Calculated properties

Task: estimate the optB88-vdW//rev-vdW-DF2 result for the reaction Rh(CH2CHCH2)(CH2CCH2)* → Rh(CH2CHCH2)* + CH2CCH2* on Si-terminated MnP-type RhSi(011) (axes b < a < c) (remark: this method puts whole depositions too far uphill).
Answer: reaction energy E<sub>rxn</sub>, non-interacting separate adsorbates -0.04 eV

Q: What does ωB97M-V//r2SCAN+rVV10 with a CCSD(T) cluster correction give for the reaction GeH2(g) → GeH2* (addition to dangling bonds; the Ge atom bridges the two sites) at the two atoms of one dimer (bare Ge and bare Ge) on Si(001)-(2×1):H surface, apart from the reacting sites (lateral cell area of 2.36 nm²) (remark: not checked against measurements)?
A: The reaction energy with the separated reactants as the zero of energy, to the product is -2.72 eV.

Q: What does rev-vdW-DF2 give for the reaction CCN* → C2* + N* on Ru(0001) (remark: not checked against measurements)?
A: The reaction energy E<sub>rxn</sub>, non-interacting separate adsorbates is -0.94 eV.

Q: What does rev-vdW-DF2 give for the reaction CH4* → CH3* + H* on Al/Ni-terminated NiAl(110) precovered with 5.3 CH3 per nm² (lateral cell area: 0.94 nm²) (remark: not checked against measurements)?
A: The reaction energy E<sub>rxn</sub>, non-interacting separate adsorbates is 0.54 eV.

Task: estimate the rev-vdW-DF2 result for CH3CH(CH3)CH3* formation via Ru(CH3CH(CH2)CH3)F4* + H* → RuF4* + CH3CH(CH3)CH3* on the RuAl(100) surface terminated by aluminum (remark: this method puts whole depositions too far uphill).
Answer: reaction energy E<sub>rxn</sub>, non-interacting separate adsorbates -0.41 eV

Q: What does RPBE//rev-vdW-DF2 give for WOF* → WO* + F* on W(110) (remark: this method puts whole depositions too far uphill)?
A: The reaction energy E<sub>rxn</sub>, non-interacting separate adsorbates is 1.24 eV.

Q: What does r2SCAN+rVV10//rev-vdW-DF2 give for CHCHCHCHCHO* → CHCHCHCHCO* + H* on Co(0001) (remark: not checked against measurements)?
A: The reaction energy E<sub>rxn</sub>, non-interacting separate adsorbates is 0.05 eV.

Task: estimate the r2SCAN+rVV10//rev-vdW-DF2 result for the dissociation of SiCl<sub>3</sub>OC(CH<sub>3</sub>)(CHC(CH<sub>3</sub>)(O))* into SiCl<sub>2</sub>OC(CH<sub>3</sub>)(CHC(CH<sub>3</sub>)(O))* and Cl* on Si-terminated IrSi(011) (lattice parameters b < a < c) (remark: not checked against measurements; a lower, chelated state may have been missed).
Answer: reaction energy E<sub>rxn</sub>, non-interacting separate adsorbates -1.44 eV

Q: What does RPBE//rev-vdW-DF2 give for MoO<sub>2</sub>F<sub>2</sub>(a) + BH<sub>2</sub>(a) → MoO<sub>2</sub>F(a) + BH<sub>2</sub>F(a) on a Mo(110) surface (remark: this method puts whole depositions too far uphill)?
A: The reaction energy E<sub>rxn</sub>, non-interacting separate adsorbates is 0.03 eV.

Task: estimate the ωB97M-V//r2SCAN+rVV10 result for the etch step (*Si)2(*SiH)SiCl + HCl(g) → (*Si)(*SiH)SiCl2 + *SiH (HCl breaking the Si-Si back bond) on dimer-reconstructed Si(100)-(2×1) surface with each dimer atom capped by one H (A = 1.18 nm² per surface cell) (remark: not checked against measurements; other bonds change too).
Answer: reaction energy with the separated reactants as the zero of energy -0.21 eV

Q: What does optB88-vdW//r2SCAN+rVV10 give for the reaction Ru(tmm)(CO)3 → Ru(tmm)(CO)2* + CO* (Ru(tmm)(CO)3 = tricarbonyl(trimethylenemethane)ruthenium) at a full inhibitor layer of acetic acid (bound by AcOH → C2H3O2* + H*; 3.2 per nm²), less one molecule per cell, on clean (001) surface of C54-TiSi<sub>2</sub> (slab cell with a surface area of 1.57 nm²) (remark: not checked against measurements; a spectator ligand has slipped on or left its metal; the slab has a lower form)?
A: The E(adsorbed products) − E(separated reactants) is -0.35 eV.

Q: What does r2SCAN+rVV10//rev-vdW-DF2 give for the reaction SiH2* → SiH* + H* on Si-terminated TiSi(210) (axes b < c < a) (remark: not checked against measurements)?
A: The reaction energy E<sub>rxn</sub>, non-interacting separate adsorbates is 0.31 eV.